DFT results

Task: estimate the PBE0-D3(BJ)//ωB97X-D3(BJ) result for gaseous Pt(CO)2(SMe2) (name: dicarbonyl(dimethyl sulfide)platinum) (remark: not checked against measurements).
Answer: IP_vert 8.05 eV, AIE 7.35 eV, vertical first electron affinity 0.38 eV, adiabatic EA 0.55 eV and vertical photodetachment energy of the anion 0.72 eV